Calculated properties

We ran r2SCAN with half a core hole on an O atom (neighbours Ga at 1.82 Å (which has 4 O), Zn at 1.94 Å (4 O), In at 2.07 Å (5 O)) in amorphous InGaZnO4 (cooled at 3 K/ps) (defect-free, quenched sample 6, 1 eV broadening, energy scale calibrated to ZnO's measured peak) (remark: not checked against measurements; a learned potential made the glass) and found that its O K-edge XANES peak height (absolute cross section, peak 1 of 3) is 0.99 Mb, its O K-edge absorption cross section at the 2nd of 3 peaks is 1.10 Mb and its photoabsorption cross-section σ at the 3rd of 3 O K-edge peaks is 0.45 Mb.